DFT results

Within optB86b-vdW, orthorhombic lead(II) oxide (PbO) (Pmn2<sub>1</sub>, no. 31) is found to have a formation energy per atom of -1.23 eV per atom. As measured, PbO (α, tetragonal, P4/nmm) has a formation enthalpy of -219 kJ/mol.